corundum (alumina), interstitial iron atom, neutral, 2 unpaired electrons, averaged over directions; r2SCAN + T-matrix and Boltzmann transport (remark: this method missed its lab check; leaves out scattering by the defect's spin or reorientation; may not be converged in the phonon mesh); defect concentration at which κ$_{latt}$(300 K) is 10% below its defect-free value: 1.5e+19 cm⁻³; defect concentration at which κ$_{latt}$(300 K) is 50% below its defect-free value: 2.4e+20 cm⁻³
alpha-gallium oxide (space group R-3c, No. 167), zinc at the gallium position, charge +1, 2 unpaired electrons, no free-carrier scattering, averaged over directions; HSE06 (partly with r2SCAN force constants) + T-matrix and Boltzmann transport (remark: the same calculation in r2SCAN missed its lab check on dopants that give free carriers; the defect's scattering is probably a little low; leaves out scattering by the defect's spin or reorientation; the change in the bonds probably reaches beyond the atoms calculated); defect concentration at which κ$_{latt}$(300 K) is 10% below its defect-free value: 6.2e+19 cm⁻³
4H-silicon carbide, potassium at the carbon position, 4H polytype, hexagonal (h) C site, charge +1, 2 unpaired electrons, no free-carrier scattering, averaged over directions; PBEsol (partly with r2SCAN force constants) + T-matrix and Boltzmann transport (remark: the same calculation in r2SCAN missed its lab check on dopants that give free carriers; the defect's scattering is probably a little low; leaves out scattering by the defect's spin or reorientation; from a small supercell, whose images affect the defect strongly; sensitive to a small gap between the defect's levels); defect concentration at which κ$_{latt}$(300 K) is 10% below its defect-free value: 2.1e+18 cm⁻³; defect concentration at which κ$_{latt}$(300 K) is 50% below its defect-free value: 3.8e+19 cm⁻³
c-boron nitride, hydrogen at the nitrogen position, neutral, H relaxed off the site; r2SCAN + T-matrix and Boltzmann transport (remark: this method missed its lab check); defect concentration at which κ$_{latt}$(300 K) is 10% below its defect-free value: 2.3e+18 cm⁻³; defect concentration at which κ$_{latt}$(300 K) is 50% below its defect-free value: 4e+19 cm⁻³
wurtzite zinc oxide, interstitial boron atom, charge +3, no free-carrier scattering, averaged over directions; HSE06 (partly with r2SCAN force constants) + T-matrix and Boltzmann transport (remark: the same calculation in r2SCAN missed its lab check on dopants that give free carriers; the defect's scattering is probably a little low; rough, as an atom is too loosely held to be harmonic); defect concentration at which κ$_{latt}$(300 K) is 10% below its defect-free value: 2.6e+18 cm⁻³; defect concentration at which κ$_{latt}$(300 K) is 50% below its defect-free value: 3.9e+19 cm⁻³
cubic boron arsenide (space group F-43m, No. 216), nickel at the boron position, charge +1, no free-carrier scattering; PBEsol (partly with r2SCAN force constants) + T-matrix and Boltzmann transport (remark: the same calculation in r2SCAN missed its lab check on dopants that give free carriers; rough, as its electronic state depends on the k-points; the force constants are rough; sensitive to a small gap between the defect's levels); defect concentration at which κ$_{latt}$(300 K) is 10% below its defect-free value: 3.9e+17 cm⁻³; defect concentration at which κ$_{latt}$(300 K) is 50% below its defect-free value: 4.1e+18 cm⁻³
indium gallium zinc oxide (space group R3m, No. 160), platinum at the gallium position, ordered model, neutral, 1 unpaired electron, averaged over directions; PBEsol (partly with r2SCAN force constants) + T-matrix and Boltzmann transport (remark: the same calculation in r2SCAN missed its lab check; leaves out scattering by the defect's spin or reorientation; the real, disordered material conducts heat much less well); defect concentration at which κ$_{latt}$(300 K) is 10% below its defect-free value: 1.1e+19 cm⁻³; defect concentration at which κ$_{latt}$(300 K) is 50% below its defect-free value: 2.5e+20 cm⁻³
c-indium oxide, yttrium at the indium position, C2-symmetric In site, charge +2, no free-carrier scattering; r2SCAN + T-matrix and Boltzmann transport (remark: this method missed its lab check on dopants that give free carriers; the defect's scattering is probably a little low); defect concentration at which κ$_{latt}$(300 K) is 10% below its defect-free value: 5e+19 cm⁻³; defect concentration at which κ$_{latt}$(300 K) is 50% below its defect-free value: 8.3e+20 cm⁻³
2H-aluminum nitride, chromium at the aluminum position, neutral, 3 unpaired electrons, averaged over directions; HSE06 (partly with r2SCAN force constants) + T-matrix and Boltzmann transport (remark: the same calculation in r2SCAN missed its lab check; leaves out scattering by the defect's spin or reorientation; from a small supercell, whose images affect the defect strongly; the force constants are rough); defect concentration at which κ$_{latt}$(300 K) is 10% below its defect-free value: 3.5e+18 cm⁻³; defect concentration at which κ$_{latt}$(300 K) is 50% below its defect-free value: 6e+19 cm⁻³
bromellite (beryllium oxide), phosphorus at the beryllium position, charge +1, no free-carrier scattering, averaged over directions; PBEsol (partly with r2SCAN force constants) + T-matrix and Boltzmann transport (remark: the same calculation in r2SCAN missed its lab check on dopants that give free carriers; the defect's scattering is probably a little low; from a small supercell, whose images affect the defect strongly; rough, as an atom is too loosely held to be harmonic); defect concentration at which κ$_{latt}$(300 K) is 10% below its defect-free value: 3.5e+18 cm⁻³; defect concentration at which κ$_{latt}$(300 K) is 50% below its defect-free value: 4.3e+19 cm⁻³
MgO (space group Fm-3m), Pd on Mg's site, charge +2, no free-carrier scattering; r2SCAN + T-matrix and Boltzmann transport (remark: this method missed its lab check on dopants that give free carriers; the defect's scattering is probably a little low); defect concentration at which κ$_{latt}$(300 K) is 10% below its defect-free value: 2.7e+19 cm⁻³; defect concentration at which κ$_{latt}$(300 K) is 50% below its defect-free value: 4e+20 cm⁻³